Formula & Case & Method & Remark & Fermi-referenced C 1s XPS binding energy calibrated to a single measured peak [eV] \\
\hline
adsorbate-free Mo (110) facet & C atom (bonded to H, 2 C and Ru; one of 4 alike) of intact adsorbed tricarbonyl(1,3-cyclohexadiene)ruthenium, surface coverage 0.89 nm⁻² & PBEsol ΔSCF on r2SCAN+rVV10 geometries & its lab check passed, but had no case like this; a charge-transfer final state, so the main line may lie higher & 284.18 \\
adsorbate-free Cu (111) facet & C atom (in C3H7Cl2Si; bonded to 2 H and 2 C) of reacted Si(nPr)Cl3 (split into C3H7Cl2Si (on Cu) and Cl (on Cu)), surface coverage 1.14 nm⁻² & r2SCAN ΔSCF on r2SCAN+rVV10 geometries & its lab check passed, but had no case like this; other products may be lower & 284.32 \\